Calculated properties

Ag₂CuAl₄ [Imm2], neutral Al vacancy defect (next to 5 Ag, 3 Al and 4 Cu), cell size N_atoms = 35
functional: rev-vdW-DF2
density of states N(E) averaged over approximately EF ± 0.4 eV: 0.333 states/eV per atom

Fe₁₃Ge₃ [Pm3̄m], Ge-site Al, 1/6 substitution
functional: DFT-r2SCAN
density of states N(E) averaged over approximately EF ± 0.4 eV: 0.629 states/eV per atom
spin polarization P close to the Fermi level: -43.35 %
total spin moment per cell: 66.41 μB
largest on-site spin moment: 2.853 μB

TaNb5As2P4 [Cm], neutral Ta-on-Nb antisite (site 4 of 5), 36-atom cell
functional: DFT-r2SCAN
density of states N(E) averaged over approximately EF ± 0.4 eV: 0.215 states/eV per atom

NbRu₂Fe [P4/mmm], neutral Nb vacancy defect, cell size N_atoms = 32
functional: DFT (LDA)
density of states N(E) averaged over approximately EF ± 0.4 eV: 0.995 states/eV per atom
spin polarization P close to the Fermi level: -11.03 %
total spin moment per cell: 30.82 μB
largest on-site spin moment: 2.957 μB

In3NAsSb [Cm]
functional: AM05
density of states N(E) averaged over approximately EF ± 0.4 eV: 0.191 states/eV per atom

La₂ScIr₄Sb₃ [C222], Ir-site Cu (site 1 of 3), 1/12 substitution
functional: DFT-r2SCAN
density of states N(E) averaged over approximately EF ± 0.4 eV: 0.565 states/eV per atom

CrTi2MoN4 [P3m1], W substituting for Cr, 1 in 4
functional: AM05
density of states N(E) averaged over approximately EF ± 0.4 eV: 0.562 states/eV per atom

Fe₂Co [I4/mmm], neutral Co-on-Fe antisite defect, cell size N_atoms = 27
functional: DFT-PBEsol
density of states N(E) averaged over approximately EF ± 0.4 eV: 0.733 states/eV per atom
spin polarization P close to the Fermi level: -38.98 %
total spin moment per cell: 61.25 μB
largest on-site spin moment: 2.641 μB

Cu3SbS4 [P-43m], As substituting for S, 25% As
functional: DFT (LDA)
density of states N(E) averaged over approximately EF ± 0.4 eV: 0.436 states/eV per atom

Hf₃TaN₄ [Pmm2], neutral Ta vacancy defect, cell size N_atoms = 32
functional: MS-B86bl
density of states N(E) averaged over approximately EF ± 0.4 eV: 0.271 states/eV per atom

TiAl [I4₁/amd], neutral Ti-on-Al antisite defect, cell size N_atoms = 36
functional: MGGAC
density of states N(E) averaged over approximately EF ± 0.4 eV: 0.582 states/eV per atom

LaSc2Rh9 [C2/m]
functional: rVV10
density of states N(E) averaged over approximately EF ± 0.4 eV: 1.020 states/eV per atom

Ta₂Ti₃NbMo₁₀ [Amm2]
functional: DFT-HSE06
density of states N(E) averaged over approximately EF ± 0.4 eV: 0.713 states/eV per atom
mixing energy relative to TaNb₂Mo₅ and TaTi₂Mo₅ in the I4/mmm structure: -5.396 meV/atom

Mn₂Ga₃ [P4/m]
functional: DFT (LDA)
density of states N(E) averaged over approximately EF ± 0.4 eV: 0.627 states/eV per atom
spin polarization P close to the Fermi level: -16.23 %
largest on-site spin moment: 2.474 μB

Sc₉ZrAl₂ [P4/mmm], Al-site Sn, 1/4 substitution
functional: r²SCAN+SOC
density of states N(E) averaged over approximately EF ± 0.4 eV: 1.275 states/eV per atom

Ca2Cu4AlGe3 [P-4m2]
functional: r²SCAN+SOC
density of states N(E) averaged over approximately EF ± 0.4 eV: 0.370 states/eV per atom

CoNi₂Al₃ [P4/mmm], neutral Co-on-Al antisite defect (site 2 of 3), cell size N_atoms = 48
functional: optPBE-vdW
density of states N(E) averaged over approximately EF ± 0.4 eV: 0.553 states/eV per atom
spin polarization P close to the Fermi level: -5.98 %
total spin moment per cell: 4.635 μB
largest on-site spin moment: 1.356 μB

CuIn₄AlO₈ [F4̄3m], neutral H interstitial defect, cell size N_atoms = 28
functional: DFT-PBEsol
density of states N(E) averaged over approximately EF ± 0.4 eV: 0.217 states/eV per atom
total spin moment per cell: 0.000 μB
largest on-site spin moment: 0.000 μB

Fe₅Al₂Si [Fmmm], Si-site Ga, 1/4 substitution
functional: DFT-r2SCAN
remark: doubtful: it relaxed to a cell whose proportions differ from the given one's by over 8%
density of states N(E) averaged over approximately EF ± 0.4 eV: 0.631 states/eV per atom
spin polarization P close to the Fermi level: 2.49 %
total spin moment per cell: 0.491 μB
largest on-site spin moment: 2.688 μB

Mg4Ag3 [R-3], neutral Mg vacancy (next to 7 Ag and 7 Mg), 28-atom cell
functional: DFT-PBEsol
density of states N(E) averaged over approximately EF ± 0.4 eV: 0.318 states/eV per atom

BaIrGe [P2₁3], Ba-site Cs, 1/8 substitution
functional: r²SCAN+SOC
density of states N(E) averaged over approximately EF ± 0.4 eV: 0.584 states/eV per atom

Ta₂MoSi₂C₅ [P3m1], Si-site Al (site 1 of 2), 1/8 substitution
functional: rev-vdW-DF2
density of states N(E) averaged over approximately EF ± 0.4 eV: 0.401 states/eV per atom

ZrTiAs2Te2 [Imm2], neutral As-on-Ti antisite, 30-atom cell
functional: DFT-PBEsol
density of states N(E) averaged over approximately EF ± 0.4 eV: 0.321 states/eV per atom

ScHfZr₆ [Amm2], Hf-site Ti, 1/4 substitution
functional: DFT-PBEsol
density of states N(E) averaged over approximately EF ± 0.4 eV: 1.024 states/eV per atom

MgIr2In [Fm-3m], neutral In vacancy, 32-atom cell
functional: DFT (LDA)
density of states N(E) averaged over approximately EF ± 0.4 eV: 0.653 states/eV per atom

IrAgCu₆ [P4/mmm], Ag-site Cd, 1/4 substitution
functional: r²SCAN+SOC
density of states N(E) averaged over approximately EF ± 0.4 eV: 0.528 states/eV per atom

Fe₄Rh₄Ni₅ [P1̄], neutral Rh vacancy defect, cell size N_atoms = 26
functional: DFT-r2SCAN
density of states N(E) averaged over approximately EF ± 0.4 eV: 0.707 states/eV per atom
spin polarization P close to the Fermi level: -42.81 %
total spin moment per cell: 38.32 μB
largest on-site spin moment: 3.288 μB

VNb₂TaO₈ [Imm2]
functional: DFT-r2SCAN
remark: not the ground state
density of states N(E) averaged over approximately EF ± 0.4 eV: 0.302 states/eV per atom
spin polarization P close to the Fermi level: 75.13 %
largest on-site spin moment: 2.002 μB

CuZn₁₅ [P6̄m2]
functional: DFT-r2SCAN
density of states N(E) averaged over approximately EF ± 0.4 eV: 0.185 states/eV per atom

Ti₇VMo₄Co₄ [Fd3̄m], dopants far apart
functional: AM05
density of states N(E) averaged over approximately EF ± 0.4 eV: 0.884 states/eV per atom

Ca2Ru2O7 [Fd-3m], Lu substituting for Ca, 1 in 8
functional: optB88-vdW
density of states N(E) averaged over approximately EF ± 0.4 eV: 0.620 states/eV per atom

Co3IrAl4 [Pmmm]
functional: DFT (LDA)
density of states N(E) averaged over approximately EF ± 0.4 eV: 0.451 states/eV per atom